First-principles data

## gas-phase dissociative electron attachment e⁻ + CuCl(CNMe) → Cu(CNMe) + Cl⁻, CNMe: methyl isocyanide
B2GP-PLYP-D3(BJ)//ωB97X-D3(BJ) results
remark: not checked against measurements
thermochemical threshold energy at 0 K: 1.78 eV

## Ruddlesden-Popper-type Sr4Hf3O10, stress-free P21/c structure, axes of the undistorted Ruddlesden-Popper cell, a ≤ b
LDA results
remark: the same calculation in r2SCAN+rVV10 missed its lab check; the Ruddlesden-Popper cell can't hold tilts that may lower it
soft-mode frequency along a: 178 cm-1
soft-mode frequency along b: 178 cm-1
soft-mode frequency along c: 149 cm-1
soft-mode share of the ionic permittivity along a: 0.14
soft-mode share of the ionic permittivity along b: 0.14
soft-mode share of the ionic permittivity along c: 0.16

## the aqueous reaction SiF(OSiH3)3 + H2O → SiH3(OH) + SiF(OH)(OSiH3)2, undissociated molecules at 1 mol/L in pure water, no explicit solvent
r²SCAN-D4/SMD//B3LYP-D4 results
remark: checked against only a few measurements
Gibbs energy of reaction at 25 °C: 4.6 kJ/mol

## O-covered Mo(110) (0.50 ML, threefold sites, 2×1), surface O atom (bonded to 3 Mo, and to Si of the adsorbate; 0.3 Å above the adsorbate-free surface's top heavy atom) beside reacted SiH4 (split into SiH3 (on O) and H (on Mo)), areal coverage of 0.89 per square nanometer
RPBE ΔSCF on r²SCAN+rVV10 geometries results
remark: its lab check passed, but had no case like this; other products may be lower
core-level O 1s binding energy (from the Fermi level, calibrated to one measured line): 531.67 eV

## amorphous In-Ga-Zn-O (In:Ga:Zn = 10:1:1), In atom (with a share of the trapped electrons; neighbours O at 2.21, 2.22, 2.22 and 2.29 Å; nearest metal Zn at 3.04 Å; 1.96 Å from the defect) at an O vacancy (charge 0; the missing O was bonded to 3 In; nearest metals In at 2.0 Å, In at 2.1 Å, In at 2.3 Å, In at 2.9 Å and Zn at 3.2 Å)
r2SCAN results
remark: a learned potential made the glass; it may ionize in a larger cell
gain of s electrons in the atom's sphere (relative to the same atom without the defect): 0.10

## amorphous In-Ga-Zn-O (In:Ga:Zn = 1:1:2), O atom (bonded to 1 Ga and 3 Zn at 1.87 to 2.21 Å), undefected host, quenched structure no. 3
r2SCAN results
remark: such values missed their lab check; a learned potential made the glass
quadrupole coupling C_Q of ¹⁷O: -4.57 MHz
field-gradient asymmetry η: 0.76

## a-SiO2/(010) β-Ga2O3 heterostructure, model's 40 Si atoms bonded to four O in the amorphous SiO2 in a stack
PBEsol on HSE06 geometries results
remark: atoms' shifts narrowly missed their lab check; one small model of the interface; the frozen core made Si's shifts 12% too large in test molecules
mean initial-state Si 2p binding-energy shift (relative to the mean line inside the amorphous SiO2): 0.10 eV
lowest initial-state Si 2p binding-energy shift (relative to the mean line inside the amorphous SiO2): -0.77 eV
highest initial-state Si 2p binding-energy shift (relative to the mean line inside the amorphous SiO2): 1.09 eV

## TiSi (titanium monosilicide) (Pnma, No. 62), vacant Ti site
r²SCAN + transition-state theory with r²SCAN vibrations results
remark: this method missed its lab check on diffusion in compounds
log10 of the defect's own diffusion coefficient in cm²/s at 300 °C (along a): -31.3

## Si(100)-(2×1) slab fully I-capped at the dimers, one I per dimer atom, etch step (*Si)2(*SiI)SiI + I(g) → (*Si)2SiI2 + *SiI• (I• breaking the Si-Si dimer bond), in-plane supercell area: 1.18 nm2
r²SCAN+rVV10 results
remark: this method missed its lab check on barriers; a higher saddle may lie on the way; includes the strain of a crowded layer; semilocal DFT tends to lower or remove radicals' barriers; the saddle may be that of another motion
activation barrier (from the adsorbed state): 1.62 eV

## MgAl2O4 spinel (Fd-3m), Fe on Mg's site
r²SCAN with HSE06 band edges results
remark: this method missed its lab check on levels
zero phonon line (hole capture at charge 0): 3.78 eV
relaxation energy (hole capture at charge 0): 1.10 eV
mean phonon energy (hole capture at charge 0): 85 meV
lower bound on the Huang Rhys factor (hole capture at charge 0): 13.0
classical barrier to nonradiative capture (hole capture at charge 0): 1.65 eV
emission width at 300 K (hole capture at charge 0): 0.74 eV

## the gas-phase ion-pair formation e⁻ + AlCl2(NH3) → AlCl2⁻ + NH3⁺ + e⁻
CCSD(T)//ωB97X-D3(BJ) results
remark: not checked against measurements
thermochemical threshold energy at 0 K: 8.97 eV

## a-Si3N4 (NH2 areal density = 4.3 nm⁻², NH areal density = 4.3 nm⁻²), etch step (*N)3Si(NH2) + H2O(g) → (*N)3Si(OH) + NH3(g) (H2O replacing NH2), reaction site: Si, initial bonds to N: 1.72, 1.75, 1.77 and 1.77 Å, bond broken: 1.72 Å, cell area: 1.16 nm²
rev-vdW-DF2//r²SCAN+rVV10 results
remark: not checked against measurements; its edge-sharing tetrahedra may be unusually reactive; one patch of a glass that a learned potential made; one site of one small amorphous model; the surface is metastable, as it has a lower form
reaction energy (from the separated reactants to the separated products): -0.52 eV
reaction energy (from the separated reactants to the adsorbed products, before desorption): -0.74 eV
desorption energy of the gaseous product: 0.22 eV

## neutral La atom interacting with a neutral Hg atom in vacuum, pair energy minus the sum of the isolated-atom energies, lowest state found
scalar-relativistic CCSD(T) results
remark: not checked against measurements
interaction energy (1.6 Å apart): 31.95 eV
interaction energy (1.8 Å apart): 15.60 eV
interaction energy (2 Å apart): 7.700 eV
interaction energy (2.2 Å apart): 3.715 eV
interaction energy (2.4 Å apart): 1.677 eV
interaction energy (2.6 Å apart): 0.671 eV

## Si at the Σ5 (210)[001] symmetric tilt grain boundary in fcc Rh, substituting for Rh, 3.1 solute atoms per nm²
r²SCAN + Landauer transport results
remark: this method missed its lab check on pure metals' clean boundaries; the solute changed the boundary's structure; may not be converged
specific resistance added to the clean boundary's: 0.228 fΩ m²
specific resistance: 0.537 fΩ m²
mean electron reflection probability: 55.9 %
Landauer conductance per area: 1.040 ×10¹⁵ S/m²

## a single Ni adatom on bare AlN(10-10)
transition-state theory on PBEsol with r²SCAN+rVV10's prefactor results
remark: the same calculation in r2SCAN+rVV10 missed its lab check on barriers; functionals disagree on its spin
rate per path of hopping in the second easiest direction (25 °C): 9.3e-14 s⁻¹
rate per path of hopping in the second easiest direction (100 °C): 1.6e-08 s⁻¹
rate per path of hopping in the second easiest direction (250 °C): 0.014 s⁻¹
rate per path of hopping in the second easiest direction (400 °C): 29 s⁻¹

## α-quartz SiO2 (P3221), C on Si's site next to Mg on Si's site, charge -2, C1 symmetry, local vibrational mode: the 2nd highest of 4, mostly of atoms other than the defect's C, in a phonon gap
r2SCAN results
remark: its lab check passed, but had no case like this
harmonic wavenumber: 979 cm-1
harmonic wavenumber (¹³C in place of ¹²C at the defect's C): 976 cm-1